DFT results

Q: What does rev-vdW-DF2 on r²SCAN+rVV10 geometries give for the reaction Si-C + H2O → Si-OH + H-C of one molecule with one Si-C bond in hydrogenated amorphous silicon carbonitride (SiCN:H) with 39% H (modelled as Si36N22C28H54) (at one 1.89 Å bond picked for a low product, with the attacked Si bonded to 1 H, 1 N and 2 C, and the leaving C to 1 H and 3 Si at angles of 90°, 110° and 146° to the bond) (remark: not checked against measurements; the glass is a bond-switching model)?
A: The energy of the molecule beside the bond before it reacts (relative to the free gas and the empty glass) is -0.41 eV.

Task: estimate the PBE0-D3(BJ) on r²SCAN+rVV10 geometries result for the reaction Si-F + H2 → Si-H + HF of one molecule with one Si-F bond in fluorinated silicate glass (SiOF) containing 7 at.% F (Si<sub>36</sub>F<sub>8</sub>O<sub>68</sub> cell) (one typical 1.58 Å bond, first coordination shell of the target Si: 1 × F at 1.58 Å and 3 × O at 1.60, 1.61, 1.61 Å, leaving F 1-fold coordinated by Si) (remark: not checked against measurements; the glass is a bond-switching model).
Answer: energy of the molecule beside the bond before it reacts (relative to the free gas and the empty glass) -0.12 eV

Q: What does rev-vdW-DF2 on r²SCAN+rVV10 geometries give for the reaction Si-Si + HF → Si-F + H-Si of one molecule with one Si-Si bond in amorphous SiOₓ with x = 1.5 (modelled as Si44O66) (at one 2.33 Å bond picked for a low transition state, with the attacked Si bonded to 2 O and 2 Si, and the leaving Si to 2 O and 2 Si at angles of 101°, 111° and 122° to the bond) (remark: not checked against measurements; the glass is a bond-switching model)?
A: The energy of the molecule beside the bond before it reacts (relative to the free gas and the empty glass) is -0.37 eV.

Task: estimate the rev-vdW-DF2 on r²SCAN+rVV10 geometries result for the reaction Si-C + H2O → Si-OH + H-C of one molecule with one Si-C bond in a-SiBCN (8 at.% H, Si₂₈B₂₄N₅₄C₈H₁₀ supercell) (scission of one 1.93 Å bond chosen for its low-lying transition state, with 3 N and 1 C around the attacked silicon and 2 B and 2 Si around the leaving carbon, whose other bonds lie 95°, 112° and 129° from it) (remark: not checked against measurements; the glass is a bond-switching model; this glass's gap and easiest reactions may be those of defects).
Answer: energy of the molecule beside the bond before it reacts (relative to the free gas and the empty glass) -0.62 eV

Q: What does rev-vdW-DF2 on r²SCAN+rVV10 geometries give for the reaction Si-O + H2 → Si-H + H-O of one molecule with one Si-O bond in Si<sub>2</sub>N<sub>2</sub>O in the amorphous state (attack on Si bonded to 3 O and 1 N, cleaving one typical 1.6 Å bond to O that bridges 2 Si at 145°) (remark: not checked against measurements; a learned potential made the glass)?
A: The energy of the molecule beside the bond before it reacts (relative to the free gas and the empty glass) is -0.05 eV.

Q: What does r²SCAN on r²SCAN+rVV10 geometries give for the reaction B-O + H2 → B-H + H-O of one molecule with one B-O bond in borophosphosilicate glass (BPSG) with 3 B and 2 P atoms per 14 Si atoms (Si<sub>28</sub>B<sub>6</sub>P<sub>4</sub>O<sub>75</sub> cell) (at one 1.36 Å bond selected for low product energy, attacked B coordinated by 3 O, leaving O by 1 B and 1 Si, B–O–Si angle 149°) (remark: not checked against measurements; the glass is a bond-switching model)?
A: The energy of the molecule beside the bond before it reacts (relative to the free gas and the empty glass) is -0.02 eV.

Task: estimate the r²SCAN on r²SCAN+rVV10 geometries result for the reaction Hf-O + NH3 → Hf-NH2 + H-O of one molecule with one Hf-O bond in HfSiO<sub>4</sub> in the amorphous state (attack at Hf 6-fold coordinated by O, leaving O 2-fold coordinated by Hf with a 107° bond angle, one 1.97 Å bond chosen for low TS and product energies) (remark: not checked against measurements; a learned potential made the glass; other bonds change too; the search is unsure in glasses with a metal).
Answer: energy of the molecule beside the bond before it reacts (relative to the free gas and the empty glass) -1.48 eV

Q: What does r²SCAN+rVV10 give for the reaction Si-CH3 + HCl → Si-Cl + CH4 of one molecule with one Si-CH3 bond in low-k organosilicate glass (SiCOH) with a 2:3 CH3:Si ratio (Si<sub>27</sub>C<sub>18</sub>O<sub>45</sub>H<sub>54</sub> supercell) (scission of one 1.85 Å bond chosen for its low-energy product, with 3 O and 1 C around the attacked silicon and 3 H and 1 Si around the leaving carbon, whose other bonds lie 111°, 111° and 111° from it) (remark: not checked against measurements; the glass is a bond-switching model)?
A: The energy of the molecule beside the bond before it reacts (relative to the free gas and the empty glass) is -0.28 eV.

Q: What does PBE0-D3(BJ) on r²SCAN+rVV10 geometries give for the reaction Si-O + H2O → Si-OH + H-O of one molecule with one Si-O bond in amorphous Si<sub>36</sub>O<sub>75</sub>H<sub>6</sub> cell representing SiO<sub>2</sub> with one OH per six silicon atoms (attack on Si bonded to 4 O, cleaving one typical 1.61 Å bond to O that bridges 2 Si at 171°) (remark: not checked against measurements; the glass is a bond-switching model)?
A: The energy of the molecule beside the bond before it reacts (relative to the free gas and the empty glass) is -0.32 eV.

Task: estimate the rev-vdW-DF2 on r²SCAN+rVV10 geometries result for the reaction Si-CH3 + NH3 → Si-NH2 + CH4 of one molecule with one Si-CH3 bond in low-k organosilicate glass (SiCOH) with a 1:3 CH3:Si ratio (Si<sub>30</sub>C<sub>10</sub>O<sub>55</sub>H<sub>30</sub> supercell) (for one representative 1.83 Å Si–C bond, attacked Si coordinated by 3 O and 1 C, leaving C by 3 H and 1 Si, at 110°, 111° and 111° to the breaking bond) (remark: not checked against measurements; the glass is a bond-switching model).
Answer: energy of the molecule beside the bond before it reacts (relative to the free gas and the empty glass) -0.37 eV

Q: What does r²SCAN on r²SCAN+rVV10 geometries give for the reaction Si-H + CH3OH → Si-OCH3 + H2 of one molecule with one Si-H bond in hydrogenated amorphous silicon nitride (SiN:H) with 20% H (modelled as Si44N62H26) (at one 1.48 Å bond picked as typical, with the attacked Si bonded to 1 H and 3 N, and the leaving H to 1 Si) (remark: not checked against measurements; the glass is a bond-switching model)?
A: The energy of the molecule beside the bond before it reacts (relative to the free gas and the empty glass) is 0.45 eV.

Q: What does rev-vdW-DF2 on r²SCAN+rVV10 geometries give for the reaction Si-O + HF → Si-F + H-O of one molecule with one Si-O bond in borosilicate glass (Si<sub>30</sub>B<sub>8</sub>O<sub>72</sub> model, Si:B = 15:4) (single 1.63 Å bond picked for low TS energy, attacked Si 4-fold coordinated by O, leaving O 2-fold coordinated by Si, bond angle at that O 133°) (remark: not checked against measurements; the glass is a bond-switching model)?
A: The energy of the molecule beside the bond before it reacts (relative to the free gas and the empty glass) is -0.47 eV.